{"compound": "AgPS₃", "space_group": "C2/m, No. 12", "system": "neutral Pᵢ, 30-atom cell, chemical potentials of the pure elements", "method": "PBE+D3", "remark": "doubtful: it includes the strain energy of another functional's geometry", "defect formation enthalpy ΔHf [eV]": 1.80}
{"compound": "ScN", "space_group": "I4/mmm", "system": "neutral H interstitial, under +1.6% of biaxial strain in the (001) plane, 32-atom cell, N-rich", "method": "PET-OMat-S (machine-learned potential)", "defect formation enthalpy ΔHf [eV]": 0.82}
{"compound": "BN", "space_group": "Fmm2, No. 42", "system": "neutral Hᵢ, B-rich chemical potentials, 24 atoms per supercell, biaxial ε∥ = +0.75% in (010)", "method": "LDA", "remark": "doubtful: it includes the strain energy of another functional's geometry", "defect formation enthalpy ΔHf [eV]": 2.63}
{"compound": "cubic RbCdF₃", "system": "neutral Vac_Cd, 40-atom cell, chemical potentials of the pure elements", "method": "LDA", "remark": "doubtful: it includes the strain energy of another functional's geometry", "defect formation enthalpy ΔHf [eV]": 6.97}
{"compound": "SnSi₇C₈", "space_group": "F-43m, No. 216", "system": "neutral Hᵢ, 32-atom cell, chemical potentials of the pure elements", "method": "LDA", "defect formation enthalpy ΔHf [eV]": 2.38}
{"compound": "Cu₂ZnSnS₂Se₂", "space_group": "Fmm2, No. 42", "system": "neutral Vac_S, 32-atom cell, chemical potentials of the pure elements", "method": "MACE-MPA-0 (machine-learned potential)", "defect formation enthalpy ΔHf [eV]": 1.79}
{"compound": "SnGeSi", "space_group": "P3m1, No. 156", "system": "neutral Vac_Ge (next to 3 Ge and 1 Si), 36-atom cell, chemical potentials of the pure elements", "method": "r2SCAN", "remark": "doubtful: it includes the strain energy of another functional's geometry", "defect formation enthalpy ΔHf [eV]": 3.05}
{"compound": "Al₂Cu", "space_group": "P-3m1, No. 164", "system": "neutral Hᵢ, Al-rich limit, 27-atom supercell under +2% (0001) biaxial strain ({111} of the parent cubic lattice)", "method": "PBE+D3", "remark": "doubtful: it includes the strain energy of another functional's geometry", "defect formation enthalpy ΔHf [eV]": 0.48}
{"compound": "HgZnSe₂", "space_group": "R3m, No. 160", "system": "neutral Vac_Zn, 28-atom cell, chemical potentials of the pure elements", "method": "PET-OMat-S (machine-learned potential)", "defect formation enthalpy ΔHf [eV]": 2.59}
{"compound": "wurtzite AlN", "space_group": "P63mc", "system": "neutral N vacancy, 48-atom cell, N-rich", "method": "PBE", "remark": "doubtful: it includes the strain energy of another functional's geometry", "defect formation enthalpy ΔHf [eV]": 6.29}
{"compound": "LiAsSe2", "space_group": "C2/m", "system": "neutral Se-on-As antisite, 32-atom cell, from the pure elements", "method": "r²SCAN+rVV10", "defect formation enthalpy ΔHf [eV]": 0.85}
{"compound": "HfTiCo₂Sb₂", "space_group": "R3m, No. 160", "system": "neutral Co_Hf, 24-atom cell, chemical potentials of the pure elements", "method": "PBEsol", "defect formation enthalpy ΔHf [eV]": 3.54}
{"compound": "Ga₂AlP₃", "space_group": "Imm2, No. 44", "system": "neutral Hᵢ, 30-atom cell, chemical potentials of the pure elements", "method": "rSCAN", "remark": "doubtful: it includes the strain energy of another functional's geometry", "defect formation enthalpy ΔHf [eV]": 2.24}
{"compound": "ZrTiN₂", "space_group": "R-3m, No. 166", "system": "neutral Vac_Zr, 32-atom cell, chemical potentials of the pure elements", "method": "PBE", "remark": "doubtful: it includes the strain energy of another functional's geometry", "defect formation enthalpy ΔHf [eV]": 2.53}
{"compound": "Sn3SiS8", "system": "neutral Si-on-Sn antisite (site 1 of 2) in a sheet, 24-atom cell, from the pure elements", "method": "PET-OMat-S (machine-learned potential)", "defect formation enthalpy ΔHf [eV]": -0.25}
{"compound": "Si₅Ge₄Sn", "space_group": "Imm2, No. 44", "system": "neutral Si_Sn, 50-atom cell, chemical potentials of the pure elements", "method": "MACE-MPA-0 (machine-learned potential)", "defect formation enthalpy ΔHf [eV]": -0.25}